DFT results

Within r2SCAN+rVV10, the (100) surface of AgIn8 (space group I4/mmm) (14.7 Å film) (remark: doubtful) is found to have an electronic DOS in a window of about ±0.2 eV centered on the Fermi energy of 0.402 states/eV per atom. Within SevenNet-0 (machine-learned potential), Ag2CdSiSe2Te2 (space group #42) is found to have a bulk modulus B of 42 GPa. A (11-20)-oriented surface of FrCrSe2 (space group #160) (5.8 Å thick film) was studied in revTPSS, where its maximum local spin moment equals 3.215 μB. Within WC, ordered Zr0.5Ti0.5Ge0.5Si1.5 (space group #5) is found to have an electronic DOS in a window of about ±0.2 eV centered on the Fermi energy of 0.362 states/eV per atom. ZrTa7Co2Ni2 (space group #35) was studied in DFT-r2SCAN, where its electronic DOS in a window of about ±0.4 eV centered on the Fermi energy equals 0.866 states/eV per atom and its formation energy referenced to the Cmme phases of Ta4CoNi and Zr4CoNi equals 10.81 meV atom⁻¹. Within rMS-RPBEl, a (10-10)-oriented surface of YAlSi (space group #189) (6.0 Å thick film) is found to have an electronic DOS in a window of about ±0.2 eV centered on the Fermi energy of 0.362 states/eV per atom. A neutral missing sulfur atom (site 1 of 7) in ordered NbWS3.5Te0.5 (space group #1) (24-atom supercell) was studied in rVV10, where its electronic DOS in a window of about ±0.4 eV centered on the Fermi energy equals 0.395 states/eV per atom. Within RPA@r2SCAN, SiCN2 (space group #31) is found to have a formation enthalpy of 0.02 eV/atom. Within r2SCAN+rVV10, LaYMo2O8 (space group #119) is found to have a total magnetic moment per atom of 0.17 μB/atom. A (10-10)-oriented surface of Ru2Ir (space group #164) (4.7 Å thick film) was studied in v2-sregTM, where its WF equals 5.19 eV. A zinc substitutional on gallium (site 1 of 4) in Ga4N2PAs (space group #6) (1 out of 16) was studied in DFT-HSE06, where its electronic DOS in a window of about ±0.4 eV centered on the Fermi energy equals 0.103 states/eV per atom. Within r2SCAN+D4, a (10-11)-oriented surface of Ag7In6 (space group #166) (4.8 Å thick film) is found to have a surface energy γ of 0.84 J m⁻².